Computed values

Within PET-MAD (a learned potential), arsenic diffusion via O-Si⁴⁺-O around site 25 in thick SiO2/Si(001) interface model F strained by +4.0% (Si-O-Si bond angles of 159° and 122°) is found to have an E_form vs. the atom in crystalline Si of 3.63 eV and a hop reaction energy (EFS − EIS) of 0.278 eV.
Within PET-MAD (a learned potential), As hopping along Se(for O)-Si⁴⁺-O at a Si(111)/SiO2 interface, model D (around 14: Si-O-Si 133° and 164°) is found to have an E_form vs. the atom in crystalline Si of 3.98 eV and a hop reaction energy (EFS − EIS) of 0.615 eV.
Within HSE06 (VASP, on a learned potential's structure), the Be migration step along O–Ge_Si–O in a-SiO2 (Ge for Si⁴⁺, model E, site 141, θ(Si–O–Si) = 164°, 120°) is found to have an E_form vs. the atom in crystalline Si of -1.03 eV and a migration barrier Em of 0.94 eV.
Sb diffusion via the O–Si⁴⁺–O path at the SiO2/Si(111) interface (model A, around site 7, ∠Si–O–Si = 131° and 127°) was studied in r2SCAN (VASP, on a learned potential's structure), where its E_form vs. the atom in crystalline Si equals 3.97 eV and its hop reaction energy (EFS − EIS) equals 0.835 eV.
Ge hopping along O-Si⁴⁺-O at a Si(110)/SiO2 interface, model A (around 1: Si-O-Si 125° and 138°) was studied in HSE06, where its E_form vs. the atom in crystalline Si equals 3.99 eV and its hop reaction energy (EFS − EIS) equals 0.391 eV.
Within PET-MAD (a learned potential), Si hopping along O-Si⁴⁺-Se(for O) at a Si(110)/SiO2 interface, model D (around 12: Si-O-Si 128° and 127°) is found to have an E_form vs. the atom in crystalline Si of 2.84 eV and a hop reaction energy (EFS − EIS) of -0.397 eV.
the P jump via O-Si⁴⁺-O (Si(110)/SiO2 interface, model C, around site 22, ∠Si-O-Si 138°/155°) was studied in PET-MAD (a learned potential), where its E_form vs. the atom in crystalline Si equals 2.63 eV and its hop reaction energy (EFS − EIS) equals 1.71 eV.
Within HSE06, oxygen migration along O–Si⁴⁺–O in amorphous SiO2 under +3.0% strain (model G, site 60, Si–O–Si angles of 130° and 148°) is found to have an E_form vs. the atom in crystalline Si of 4.77 eV, a hop reaction energy (EFS − EIS) of -1.43 eV and a migration barrier Em of 1.73 eV.
Si migration along the Si²⁺–O–Si⁴⁺ path at the Si(001)/SiO2 interface (model A, across-type path 19, Si–O–Si angle 144°) was studied in HSE06, where its E_form vs. the atom in crystalline Si equals 4.25 eV, its hop reaction energy (EFS − EIS) equals -0.116 eV and its migration barrier Em equals 0.867 eV.
Within PET-MAD (a learned potential), Ar hopping along O-Si⁴⁺-O in large amorphous SiO2, model A (around 18: Si-O-Si 121° and 139°) is found to have an E_form vs. the atom in crystalline Si of -6.45 eV and a hop reaction energy (EFS − EIS) of -0.199 eV.
the O–Si⁴⁺–O hop of S around site 128 (∠Si–O–Si = 166° and 131°) in a-SiO2 with one VO was studied in HSE06, where its E_form vs. the atom in crystalline Si equals 0.0822 eV, its hop reaction energy (EFS − EIS) equals -0.273 eV and its migration barrier Em equals 2.11 eV.
Within r2SCAN (VASP, on a learned potential's structure), Si(110)/SiO2 interface model C at -3.0% strain with P migrating along NH-Si(IV)-O around site 30 (NH in place of one O, Si-O-Si angles 156° and 147°) is found to have an E_form vs. the atom in crystalline Si of 4.01 eV and a hop reaction energy (EFS − EIS) of 0.477 eV.